{"compound": "TiSc2N3", "space_group": "I4/mmm, tetragonal", "method": "r2SCAN", "optical transmission window width above the lowest-energy plasmon [eV]": 0.00, "spectral width of the hyperbolic region [eV]": 0.00, "chroma √(a*² + b*²)": 13, "CIE L*": 52, "a* (+ red, − green)": -8, "yellowness (b*)": -9}
{"compound": "Ta12Na3O31", "space_group": "Pm, monoclinic", "method": "r2SCAN", "optical transmission window width above the lowest-energy plasmon [eV]": 2.78, "spectral width of the hyperbolic region [eV]": 0.53, "chroma √(a*² + b*²)": 3, "CIE L*": 46, "a* (+ red, − green)": 0.00, "yellowness (b*)": -3}
{"compound": "Ta4Sr3O12", "space_group": "Im-3m, cubic", "method": "r2SCAN", "optical transmission window width above the lowest-energy plasmon [eV]": 2.92, "spectral width of the hyperbolic region [eV]": 0.00, "chroma √(a*² + b*²)": 53, "CIE L*": 23, "a* (+ red, − green)": 53, "yellowness (b*)": -3}
{"compound": "LiSc4O5", "space_group": "I4/m", "method": "r²SCAN+rVV10", "optical transmission window width above the lowest-energy plasmon [eV]": 3.26, "spectral width of the hyperbolic region [eV]": 0.00, "chroma √(a*² + b*²)": 6, "CIE L*": 91, "a* (+ red, − green)": -1, "yellowness (b*)": 6}
{"compound": "potassium hexaboride", "space_group": "Pm-3m, cubic", "method": "r2SCAN", "optical transmission window width above the lowest-energy plasmon [eV]": 0.97, "spectral width of the hyperbolic region [eV]": 0.00, "chroma √(a*² + b*²)": 71, "CIE L*": 45, "a* (+ red, − green)": 70, "yellowness (b*)": 14}
{"compound": "Zr2MgN3", "space_group": "Immm, orthorhombic", "method": "r2SCAN", "optical transmission window width above the lowest-energy plasmon [eV]": 0.68, "spectral width of the hyperbolic region [eV]": 0.74, "chroma √(a*² + b*²)": 26, "CIE L*": 52, "a* (+ red, − green)": 26, "yellowness (b*)": 5}
{"compound": "rock-salt ZrN", "space_group": "Fm-3m", "method": "r2SCAN", "optical transmission window width above the lowest-energy plasmon [eV]": 0.32, "spectral width of the hyperbolic region [eV]": 0.00, "chroma √(a*² + b*²)": 9, "CIE L*": 97, "a* (+ red, − green)": -2, "yellowness (b*)": 9}
{"compound": "cubic perovskite SrCrO3", "space_group": "Pm-3m", "method": "r2SCAN", "optical transmission window width above the lowest-energy plasmon [eV]": 0.02, "chroma √(a*² + b*²)": 17, "CIE L*": 58, "a* (+ red, − green)": -16, "yellowness (b*)": 7, "smallest principal plasma frequency ħω_p [eV]": 1.43}
{"compound": "α-VSr2O4", "method": "r2SCAN", "optical transmission window width above the lowest-energy plasmon [eV]": 1.07, "spectral width of the hyperbolic region [eV]": 0.86, "chroma √(a*² + b*²)": 8, "CIE L*": 47, "a* (+ red, − green)": -8, "yellowness (b*)": 0.0}
{"compound": "orthorhombic perovskite NbSrO3", "method": "r²SCAN+rVV10", "optical transmission window width above the lowest-energy plasmon [eV]": 2.74, "spectral width of the hyperbolic region [eV]": 0.00, "chroma √(a*² + b*²)": 87, "CIE L*": 62, "a* (+ red, − green)": 49, "yellowness (b*)": 72}
{"compound": "Hf5MgN6", "space_group": "C2/m, monoclinic", "method": "r2SCAN", "optical transmission window width above the lowest-energy plasmon [eV]": 0.12, "spectral width of the hyperbolic region [eV]": 0.00, "chroma √(a*² + b*²)": 23, "CIE L*": 91, "a* (+ red, − green)": -6, "yellowness (b*)": 23}